intermetallic Ti3VRh4 in No. 139 | GGA-PBEsol | formation energy from the elements: -0.63 eV per atom
CdInAsS in R3m | LDA (remark: doubtful: it includes the strain energy of another functional's geometry) | formation energy from the elements: -0.41 eV per atom
Ba4MgCd3 in Im-3m | LDA (remark: doubtful: it includes the strain energy of another functional's geometry) | formation energy from the elements: -0.25 eV per atom
Fe2AlSi in P4/mmm | MACE-MPA-0 (machine-learned potential) | formation energy from the elements: -0.45 eV per atom
InSb-IV in Cmcm | HSE (remark: doubtful: it includes the strain energy of another functional's geometry) | formation energy from the elements: -0.03 eV per atom; vs experimental value: InSb (F-43m): formation enthalpy -0.161 eV/atom (298 K)
ScClI2 in No. 12 | r2SCAN+D3(BJ) | formation energy from the elements: -1.97 eV per atom
Al2AsSb in Pm | WC (remark: doubtful: it includes the strain energy of another functional's geometry) | formation energy from the elements: -0.26 eV per atom
intermetallic WMo2Al in No. 131 | r²SCAN | formation energy from the elements: -0.20 eV per atom
lithium tantalum bismuth oxide (Li12TaBi3O16) in No. 160 | r²SCAN | formation energy from the elements: -1.91 eV per atom
SnGeSe2 in P21/m, sheet, 1 layer | optB86b-vdW (remark: doubtful: it includes the strain energy of another functional's geometry) | formation energy from the elements: -0.21 eV per atom
Ga4B2N4AsP in No. 8 | r²SCAN | formation energy from the elements: -0.43 eV per atom
intermetallic MoPt4 in No. 139 | vdW-DF-cx | formation energy from the elements: -0.21 eV per atom
ordered Sr0.75Ca0.25S in No. 65 | HSE | formation energy from the elements: -2.29 eV per atom
K2In2I5Br in No. 1 | PET-OMAD-S+D3(BJ) (machine-learned potential) | formation energy from the elements: -1.18 eV per atom
intermetallic BaIn in No. 63 | r²SCAN | formation energy from the elements: -0.58 eV per atom
ordered Si2Se0.5S0.5 in No. 2 | rev-vdW-DF2 (remark: doubtful: it relaxed to a cell whose proportions differ from the given one's by over 8%) | formation energy from the elements: -0.22 eV per atom
zirconium tantalum sulfide (Zr4TaS10) in No. 12, nanosheet, 1 ML | LDA (remark: doubtful: it includes the strain energy of another functional's geometry) | formation energy from the elements: -1.60 eV per atom
intermetallic Sc4ZrTi3Co8 in No. 221 | r²SCAN (remark: doubtful) | formation energy from the elements: -0.36 eV per atom
ZrFeSb in P63mc | LDA (remark: doubtful: it includes the strain energy of another functional's geometry) | formation energy from the elements: -0.48 eV per atom
Cd3ZnS2Te2 in P3m1 | LDA (remark: doubtful: it includes the strain energy of another functional's geometry) | formation energy from the elements: -0.48 eV per atom
Y2Mo2Ge2C in No. 12 | MACE-MPA-0 (machine-learned potential) | formation energy from the elements: -0.58 eV per atom
In5N2P2Sb in No. 119 | HSE (remark: doubtful: it includes the strain energy of another functional's geometry) | formation energy from the elements: 0.09 eV per atom
ordered Zr1.5Ti1.5Ir in No. 155 | vdW-DF3-opt2 (remark: doubtful: it includes the strain energy of another functional's geometry) | formation energy from the elements: -0.49 eV per atom
Ca3Y3AsP2S3 in No. 8 | HSE | formation energy from the elements: -2.00 eV per atom
VMoNi12InGa in No. 107 | r²SCAN | formation energy from the elements: -0.16 eV per atom
zirconium iron osmium boride (ZrFeOs2B2) in No. 65 | GGA-PBEsol | formation energy from the elements: -0.42 eV per atom
intermetallic ZrNb5Ir2 in No. 115 | GGA-PBEsol | formation energy from the elements: -0.43 eV per atom
NbMoS3Se in No. 6, nanosheet, 1 ML | rVV10 | formation energy from the elements: -0.86 eV per atom
Hf2SnS5Se in No. 8 | rVV10 | formation energy from the elements: -1.20 eV per atom
Cu4Zn2Ge2S4Te3Se in No. 1 | r²SCAN | formation energy from the elements: -0.39 eV per atom
intermetallic Ca3MgLa2Pt4 in No. 21 | SevenNet-l3i5 (machine-learned potential) | formation energy from the elements: -0.80 eV per atom
YSi2TaO8 in No. 119 | GGA-PBEsol | formation energy from the elements: -3.07 eV per atom